DFT results

Q: What does DFT (PBEsol) give for yttrium titanium nitride (Y5Ti3N8) (R-3m, #166) (using the Y5Zr3N8 cell parameters)?
A: The DOS within ~0.4 eV of E_F is 0.307 states/eV per atom.

Task: estimate the hybrid DFT (HSE06) result for Pb5Ge6C (Pm, #6).
Answer: DOS within ~0.4 eV of E_F 0.343 states/eV per atom

Q: What does DFT (PBEsol) give for HfScIr2 intermetallic (P42/mmc, #131) (+3.6% strain along [100], no Poisson relaxation) (remark: doubtful: the cells may differ in a second way, such as a distortion that only some of them made, so their differences needn't come from the stated change)?
A: The DOS within ~0.4 eV of E_F is 0.690 states/eV per atom.

Task: estimate the HSE12s result for Mg4BC (P-3m1, #164) (P-3m1 configuration, 0% heteroatomic pairs).
Answer: DOS within ~0.4 eV of E_F 0.223 states/eV per atom

Task: estimate the hybrid DFT (HSE06) result for lanthanum silver oxide (LaAg7O12) (Im-3, #204).
Answer: DOS within ~0.4 eV of E_F 0.207 states/eV per atom

Task: estimate the DFT (PBEsol) result for Co3Ga2Ge (Cmmm) (spins ferromagnetic).
Answer: DOS within ~0.4 eV of E_F 0.579 states/eV per atom, spin polarization near the Fermi level 15.43 % and maximum local spin moment 0.519 Bohr magnetons

Task: estimate the DFT (r2SCAN) result for Ga7P3AsSb3 (Imm2, #44) (using the In7P3AsSb3 cell parameters) (remark: doubtful: the cells may differ in a second way, such as a distortion that only some of them made, so their differences needn't come from the stated change).
Answer: DOS within ~0.4 eV of E_F 0.489 states/eV per atom

Q: What does DFT (r2SCAN) give for La4Ni8CuAgSb6 (I-42m, #121)?
A: The DOS within ~0.4 eV of E_F is 0.527 states/eV per atom.